Simulation summary

Crystal & Symmetry & Case & Functional & Result \\
\hline
TaNbCo$_{3}$Ga & P-6m2 & uniaxially strained by -2.4% along [0001], zero transverse strain & DFT-PBE & average nearest-neighbour interatomic distance 2.473 angstrom; shortest bond length from Ga to its first coordination sphere 2.381 angstrom; largest Ga–ligand distance in the first coordination shell 2.384 angstrom \\
C$_{2}$SiN$_{4}$ & Cc & under +2.25% shear between [010] and [001] & DFT-PBE & average nearest-neighbour interatomic distance 1.451 angstrom; shortest bond length from N to its first coordination sphere 1.301 angstrom; largest N–ligand distance in the first coordination shell 1.585 angstrom \\
zirconium monosilicide & Pnma & keeping the IrSi lattice & DFT-PBEsol & average nearest-neighbour interatomic distance 2.400 angstrom; average Zr-site bond length (6 nearest neighbors) 2.555 angstrom \\
ScB$_{2}$N$_{3}$ & C2/m & keeping the AlB$_{2}$N$_{3}$ lattice & rev-vdW-DF2 & average nearest-neighbour interatomic distance 1.592 angstrom; average Sc-site bond length (3 nearest neighbors) 2.240 angstrom \\